DFT results

Compound; Symmetry; System; Functional; Remark; Result
ZnSe (zinc selenide); F-43m; perfect screw dislocation, Burgers vector 1/2⟨110⟩, line along ⟨110⟩, lowest core structure found, dipole array with cores 20 Å apart; r2SCAN; not checked against measurements; "core energy (core radius b) 0.307 eV/Å; line energy (core and elastic parts) 0.555 eV/Å; prelogarithmic elastic factor 0.221 eV/Å; excess volume per unit length 2.1 Å³/Å"
CdTe; F-43m; 30° Shockley partial, Burgers vector 1/6⟨112⟩, line along ⟨110⟩, glide plane (111), core structure: glide set, unreconstructed, dipole array with cores 22 Å apart; r2SCAN; not checked against measurements; "core energy (core radius b, mean of the Cd and Te cores) 0.100 eV/Å; line energy (core, elastic and stacking fault parts, mean of the Cd and Te cores) 0.204 eV/Å; prelogarithmic elastic factor 0.054 eV/Å; excess volume per unit length (mean of the Cd and Te cores) 1.4 Å³/Å"